Computed values

Formula	Functional	Shortest distance to an Ir atom at the transition state of the lowest-barrier hop [Å]	Elevation above the unadsorbed surface's outermost atom at the activated state of the easiest hop [Å]	net atomic charge from Bader analysis at the saddle of the easiest hop [e]	Absolute Hirshfeld spin moment of the adatom at the saddle point of the easiest hop [μB]
P/Ir(111) (single adatom)	r2SCAN+rVV10	2.23	1.77	0.24	0.00